compound & symmetry & functional & plasma energy ħω_p [eV] & rms Fermi velocity ⟨v_F²⟩^(1/2) [×10⁵ m/s] & figure of merit ρ$_{0λ}$ [×10⁻¹⁶ Ω m²] & smallest intraband plasma frequency [eV] & largest principal value of ω$_{p}$ [eV] & ρλ along the most favorable axis [×10⁻¹⁶ Ω m²] \\
\hline
Al$_{5}$Sr & P6/mmm, hexagonal & DFT (r2SCAN) & 6.37 & 8.98 & 11.7 & 5.68 & 7.57 & 8.86 \\
InPdTh & P-62m, hexagonal & DFT (r2SCAN) & 2.80 & 3.80 & 25.6 & 2.36 & 3.51 & 16.5 \\
InAg$_{2}$Ba$_{2}$ & C2/m, monoclinic & DFT (r2SCAN) & 2.50 & 3.90 & 33.2 & 1.86 & 2.88 & 25.2 \\
AlGa$_{2}$Ti$_{4}$Ge$_{5}$ & I-4m2, tetragonal & DFT (r2SCAN) & 2.90 & 3.28 & 21.1 & 1.12 & 3.46 & 15.0 \\